Calculated properties

When the (110) surface of LaAgZn2 (Fm-3m) (7.2 Å film) is calculated with SevenNet-l3i5 (machine-learned potential), the specific surface energy is 0.5 J m⁻².
When cubic palladium silicide (#225) is calculated with DFT (PBEsol) (remark: without LO-TO splitting), the highest Γ-point phonon frequency is 325 1/cm.